Computed values

Within PBEsol, Cu2CdTiS4 in I-42m (biaxially strained by -0.75% in the (110) plane) is found to have a minimum optical phonon frequency ω_min at the Γ point (imaginary modes negative) of 56.38 1/cm.
La2GaInO6 in R-3 was studied in PBE, where its minimum optical phonon frequency ω_min at the Γ point (imaginary modes negative) equals 59.88 1/cm.
Within SevenNet-0 (machine-learned potential), K2CaSiO4 in I-42m is found to have a minimum optical phonon frequency ω_min at the Γ point (imaginary modes negative) of -36.03 1/cm.
Within PBEsol, NaCuS in P4/nmm is found to have a minimum optical phonon frequency ω_min at the Γ point (imaginary modes negative) of 93.15 1/cm.
CdHg3Zn2S6 in P3m1 was studied in SevenNet-l3i5 (machine-learned potential), where its minimum optical phonon frequency ω_min at the Γ point (imaginary modes negative) equals 20.17 1/cm.
Al2PSb in R3m (at 0.5 GPa) was studied in PBE+D3, where its minimum optical phonon frequency ω_min at the Γ point (imaginary modes negative) equals 71.13 1/cm.
alpha-Ti in P63/mmc (uniaxial strain ∥ [0001]: +1.5%) was studied in GFN1-xTB (tight binding), where its minimum optical phonon frequency ω_min at the Γ point (imaginary modes negative) equals 148.4 1/cm.
Within MACE-MPA-0 (machine-learned potential), Cu2ScGaO4 in P-3m1 (at 3 GPa) is found to have a minimum optical phonon frequency ω_min at the Γ point (imaginary modes negative) of 45.62 1/cm.
D019 Ti3In was studied in PBEsol (remark: doubtful: differences from other cells or methods may come from unequal k-meshes, smearings or other settings), where its minimum optical phonon frequency ω_min at the Γ point (imaginary modes negative) equals 83.99 1/cm.
Within MEAM (force field), rock-salt TiC in Fm-3m (biaxially strained by +0.75% in the (001) plane) is found to have a minimum optical phonon frequency ω_min at the Γ point (imaginary modes negative) of 686.9 1/cm.
Within PBE, BaB6 in Pm-3m is found to have a minimum optical phonon frequency ω_min at the Γ point (imaginary modes negative) of 179.2 1/cm.
NaSbS3 in R3c was studied in SevenNet-0+D3(BJ) (machine-learned potential), where its minimum optical phonon frequency ω_min at the Γ point (imaginary modes negative) equals 62.23 1/cm.
Within PBEsol, Au2SnBi in P-6m2 is found to have a minimum optical phonon frequency ω_min at the Γ point (imaginary modes negative) of 56.67 1/cm.
Si2CGe in P3m1 (uniaxial ε_[0001] = -3.6%, ε_⊥ = 0) was studied in PET-OMat-S (machine-learned potential), where its minimum optical phonon frequency ω_min at the Γ point (imaginary modes negative) equals 119.7 1/cm.
Within SevenNet-0 (machine-learned potential), Pb2NbSnO6 in I4mm (remark: doubtful: it relaxed to a cell whose proportions differ from the given one's by over 8%) is found to have a minimum optical phonon frequency ω_min at the Γ point (imaginary modes negative) of -80.50 1/cm.
Within PBE, TlAlPAs in P3m1 (in the InAlPAs lattice) is found to have a minimum optical phonon frequency ω_min at the Γ point (imaginary modes negative) of 42.75 1/cm.
CdZnTe2 in P3m1 (-1.6% biaxial strain in the (0001) plane) was studied in PBE, where its minimum optical phonon frequency ω_min at the Γ point (imaginary modes negative) equals 33.37 1/cm.
Al2O3 in R3m (uniaxial strain ∥ [0001]: +2.4%) was studied in PBE, where its minimum optical phonon frequency ω_min at the Γ point (imaginary modes negative) equals 188.1 1/cm, its relative permittivity ε_r (electronic contribution, averaged over directions) equals 3.292, its n_avg (long-wavelength limit, mean over directions) equals 1.814 and its n_e − n_o equals -0.022. In experiments on unstrained Al2O3 (phase not stated), the electronic permittivity is 3.1 (from n squared). In experiments on unstrained Al2O3 (sapphire), the refractive index is 1.75 (mean value). In experiments on unstrained Al2O3 (sapphire, R-3c), the size of the birefringence is 0.008 (single crystal, at 1053 nm).
neighborite (NaMgF3) was studied in PBEsol, where its minimum optical phonon frequency ω_min at the Γ point (imaginary modes negative) equals 89.48 1/cm, its relative permittivity ε_r (electronic contribution, averaged over directions) equals 1.958 and its n_avg (long-wavelength limit, mean over directions) equals 1.399. Measurements on NaMgF3 (Pnma) find a refractive index of 1.364 (neighborite, at 589 nm, mean index).
Within optB86b-vdW, cubic LaAlO3 in Pm-3m (biaxially strained by -1% in the (001) plane) is found to have a minimum optical phonon frequency ω_min at the Γ point (imaginary modes negative) of 160.0 1/cm.
Within Tersoff (force field), GeSi7 in Pm (+3% [010]/[100] shear strain) is found to have a minimum optical phonon frequency ω_min at the Γ point (imaginary modes negative) of 136.1 1/cm.
β-Si3N4 in P63/m (at 16 GPa) was studied in PBEsol, where its minimum optical phonon frequency ω_min at the Γ point (imaginary modes negative) equals 159.6 1/cm.
InGaN2 in P3m1 (-1% biaxial strain in the (10-10) plane) was studied in PET-OMat-S (machine-learned potential), where its minimum optical phonon frequency ω_min at the Γ point (imaginary modes negative) equals 109.7 1/cm.
MoAlN2 in P4/mmm (in the MoVN2 lattice) was studied in PBEsol, where its minimum optical phonon frequency ω_min at the Γ point (imaginary modes negative) equals 206.1 1/cm.
wurtzite BN (biaxially strained by +2% in the (11-20) plane) was studied in PBEsol+D3(BJ), where its minimum optical phonon frequency ω_min at the Γ point (imaginary modes negative) equals 464.4 1/cm and its relative permittivity ε_r (electronic contribution, averaged over directions) equals 4.671. In experiments on unstrained BN (phase not stated), the electronic permittivity is 4.5.
Within PBE, monoclinic Na2CO3 ((001)-plane biaxial strain: +2.4%, cell clamped out of plane) is found to have a minimum optical phonon frequency ω_min at the Γ point (imaginary modes negative) of -81.28 1/cm, a relative permittivity ε_r (electronic contribution, averaged over directions) of 2.300 and a n_avg (long-wavelength limit, mean over directions) of 1.516. When unstrained Na2CO3 (C2/m) is measured, the refractive index is 1.535 (powder).
Within PBE, 2H-CuInO2 in P63/mmc (+3.6% [11-20]/[0001] shear strain) is found to have a minimum optical phonon frequency ω_min at the Γ point (imaginary modes negative) of 38.07 1/cm.
ScSn2NbO6 in P4/mmm was studied in PBEsol, where its minimum optical phonon frequency ω_min at the Γ point (imaginary modes negative) equals -222.5 1/cm.
Pt4Ni4Ge3Si5 in Pm was studied in MACE-MPA-0 (machine-learned potential), where its minimum optical phonon frequency ω_min at the Γ point (imaginary modes negative) equals 53.16 1/cm.
Within r2SCAN+D3(BJ)-ATM, In3P2As in Imm2 is found to have a minimum optical phonon frequency ω_min at the Γ point (imaginary modes negative) of 59.71 1/cm.
KLiCu2Te2 in P-3m1 was studied in PBE, where its minimum optical phonon frequency ω_min at the Γ point (imaginary modes negative) equals 27.59 1/cm.
Within PET-MAD-S 1.6 (machine-learned potential), AlB2-type TaB2 in P6/mmm (+2.25% shear strain between [11-20] and [1-100]) is found to have a minimum optical phonon frequency ω_min at the Γ point (imaginary modes negative) of 405.6 1/cm.